Computed values

When Mg3HgSe4 (space group No. 25) is calculated with DFT (r2SCAN), the mean electron effective mass is 0.19 electron masses.

We ran r2SCAN+D3(BJ) on Ta4Te7S (space group Pm) and found that its shortest distance from Ta to its first shell of neighbours is 2.441 Å and its longest distance from Ta to its first shell of neighbours is 2.812 Å.